Simulation summary

According to r²SCAN+rVV10, PbTb2Te4 [P2/m, monoclinic] has a formation energy of -1.3 eV per atom.

According to HSE, Tl2Cu2Hf3Se8 [C2/m, monoclinic] has a computed band gap of 1.3 eV.

At the r²SCAN level, the (1 1 -1) La24In7BO48 surface [Cm, monoclinic] shows a surface energy of 1.0 J/m².

According to RPBE, the (2 0 1) Mg2Pt5Ge surface [Pbam, orthorhombic] (remark: on (201), O next to Mg, H to Pt) has a barrier to splitting gaseous H2O in RPBE of 0.28 eV, a barrier to splitting adsorbed H2O in RPBE of 0.81 eV, a transition-state energy for splitting H2O in RPBE of 0.281 eV and an energy of H2O's fragments side by side in RPBE of -0.36 eV.

At the r²SCAN level, the (0 0 1) Mo3NiB3 surface [Cmcm, orthorhombic] (ISPIN = 1) shows a surface energy of 3.4 J/m².

At the r²SCAN+rVV10 level, a neutral Sn monovacancy in KSnSb [P63mc, hexagonal] shows a change of the net moment by a vacancy of 1.24 μB.

At the r²SCAN level, CsSrI3 [Cmcm, orthorhombic] shows a formation energy of -1.9 eV per atom.

According to HSE06+D3, MnGe2Se4 [C2/m, monoclinic] has a density of 5.00 g/cm³ and an energy above competing phases of 62 meV/atom.

At the r²SCAN+rVV10 level, the (3 3 1) ScAu2In surface [Fm-3m, cubic] shows a surface energy of 1.4 J/m².

According to r²SCAN, CsNd2CuSe4 [Cmcm, orthorhombic] has a density of 5.69 g/cm³ and an energy above competing phases of -19 meV/atom.

According to r²SCAN+U, the (0 0 1) Rb2Ti2O5 surface [C2/m, monoclinic] has an adsorption energy of H on an anion of 0.81 eV.

At the r²SCAN level, the (130) surface of HfTa2N4 [Cmcm] shows a surface energy of 1.6 J/m².